Calculated properties

| crystal | space group | system | functional | remark | γ<sub>surf</sub> [J m-2] |
|---|---|---|---|---|---|
| MnZnCu<sub>2</sub>Te<sub>4</sub> | I-42m, No. 121 | (001) slab | r2SCAN | - | 0.3 |
| GaTb<sub>3</sub>O<sub>6</sub> | Cmc2<sub>1</sub>, No. 36 | (221) slab | r2SCAN | may be polar | 1.3 |
| MgCu<sub>2</sub>GeSeS<sub>3</sub> | Cm, No. 8 | (11-2) slab | r2SCAN | - | 0.6 |
| hexagonal Nb<sub>5</sub>Si<sub>3</sub> | - | (10-11) slab | r2SCAN | - | 2.4 |
| Al<sub>2</sub>GaP<sub>3</sub> | Cc, No. 9 | (101) slab | r2SCAN | - | 1.0 |
| Sc<sub>2</sub>MnS<sub>4</sub> | Fd-3m, No. 227 | (100) slab | r2SCAN | - | 0.7 |
| Cd<sub>3</sub>Se<sub>2</sub>S | Cc, No. 9 | (010) slab | r2SCAN+rVV10 | - | 0.5 |
| MgBeSi2P4 | I-4 | (102) surface | r2SCAN | - | 1.0 |
| Al<sub>2</sub>Zn<sub>3</sub>Te<sub>6</sub> | R3, No. 146 | (10-11) slab | r2SCAN+rVV10 | - | 0.6 |
| Fe<sub>2</sub>Mn<sub>13</sub> | P-1, No. 2 | (11-2) slab | r2SCAN | - | 1.8 |
| ternary skutterudite Ge3Ir2S3 | R-3 | (31-42) surface | r2SCAN | - | 1.3 |
| AuSi | Cmcm | (100) surface | PBEsol | - | 0.7 |
| AuRhLa<sub>2</sub> | P2<sub>1</sub>/m, No. 11 | (001) slab | r2SCAN | - | 0.9 |
| CeCr2Si2C | P4/mmm | (102) surface | r2SCAN | - | 1.7 |
| In<sub>4</sub>As<sub>3</sub>S | I-42m, No. 121 | (101) slab | r2SCAN+rVV10 | - | 0.4 |
| Ti<sub>3</sub>GeN | Cmcm, No. 63 | (130) slab | r2SCAN | - | 1.7 |
| AlZnTa | Cmcm, No. 63 | (021) slab | r2SCAN | - | 2.3 |
| ZnLa<sub>6</sub>Si<sub>2</sub> | P-62m, No. 189 | (11-20) slab | r2SCAN | - | 0.8 |
| SnO | Cmcm, No. 63 | (061) slab | r2SCAN+rVV10 | perhaps lowered by a distortion | 0.2 |
| HgAg<sub>2</sub>GeSe<sub>2</sub>S<sub>2</sub> | C2, No. 5 | (100) slab | r2SCAN+rVV10 | - | 0.4 |
| B<sub>2</sub>F<sub>4</sub> | P2<sub>1</sub>/c, No. 14 | (10-2) slab | r2SCAN+rVV10 | - | 0.2 |
| LaBa<sub>4</sub>O<sub>5</sub> | I4, No. 79 | (130) slab | r2SCAN+rVV10 | - | 0.6 |
| Ru<sub>2</sub>Gd<sub>5</sub>O<sub>12</sub> | C2/m, No. 12 | (11-2) slab | r2SCAN | - | 1.0 |
| Ag<sub>2</sub>SbSe<sub>3</sub> | Pnma, No. 62 | (110) slab | r2SCAN+rVV10 | - | 0.5 |